Calculated properties

amorphous HfO2 with 6.7 OH per nm², reaction [C8H17S]* + Hf(NMe2)4 → NMe2* + [C8H17S]Hf(NMe2)3 (Hf(NMe2)4 = tetrakis(dimethylamido)hafnium) at a full inhibitor layer of 1-octanethiol (bound by OctSH + OH* → C8H17S* + H2O; 4.2 per nm²), 1.19 nm² cell | ωB97M-V//r2SCAN+rVV10 (remark: not checked against measurements; one patch of a glass that a learned potential made) | reaction energy with the products still adsorbed, referenced to the separated reactants 1.68 eV